{"formula": "WMoSe4", "case": "nanosheet", "xc": "DFT-PBE", "ionisation energy [eV]": 5.2}
{"formula": "AuBr", "case": "nanosheet", "xc": "vdW-DF", "ionisation energy [eV]": 6.5}
{"formula": "In3Se2S", "case": "sheet, +1.5% biaxial strain in its plane", "xc": "PBEsol+D3(BJ)", "remark": "doubtful", "ionisation energy [eV]": 5.9}
{"formula": "VSeTe", "case": "nanosheet", "xc": "HSEsol", "remark": "doubtful", "ionisation energy [eV]": 5.1}
{"formula": "SnS2", "case": "sheet", "xc": "DFT (r2SCAN)", "ionisation energy [eV]": 7.1}
{"formula": "ScSbS3", "case": "nanosheet", "xc": "revTPSS", "ionisation energy [eV]": 6.1}
{"formula": "ZrSnSe4", "case": "nanosheet, biaxial strain ε∥ = +3%", "xc": "hybrid DFT (HSE06)", "ionisation energy [eV]": 6.6}
{"formula": "Pb2SSe", "case": "sheet, +2% uniaxial strain in its plane, at right angles to a shortest lattice vector", "xc": "DFT-PBEsol", "remark": "doubtful", "ionisation energy [eV]": 4.3}
{"formula": "MgCdCl4", "case": "nanosheet", "xc": "TPSS", "ionisation energy [eV]": 8.0}
{"formula": "CdI2", "case": "nanosheet", "xc": "DFT (r2SCAN)", "ionisation energy [eV]": 6.7}
{"formula": "GeBi2STe3", "case": "sheet", "xc": "DFT-PBEsol", "remark": "doubtful", "ionisation energy [eV]": 4.5}
{"formula": "Ga2Te2ClI", "case": "sheet, +1.5% biaxial strain in its plane", "xc": "PW91", "remark": "doubtful", "ionisation energy [eV]": 5.9}
{"formula": "BiInSe2Te", "case": "sheet, -0.5% biaxial strain in its plane", "xc": "PBE0@PBE", "remark": "doubtful", "ionisation energy [eV]": 6.3}
{"formula": "ScTeCl", "case": "nanosheet, uniaxial strain of +3.6% in the sheet plane, transverse to the shortest primitive vector, no Poisson relaxation", "xc": "DFT-PBE", "ionisation energy [eV]": 6.9}
{"formula": "BiSb3Se2Te4", "case": "nanosheet", "xc": "hybrid DFT (HSE06)", "ionisation energy [eV]": 5.4}
{"formula": "InSe", "case": "sheet, -0.75% biaxial strain in its plane", "xc": "MS2", "ionisation energy [eV]": 6.2}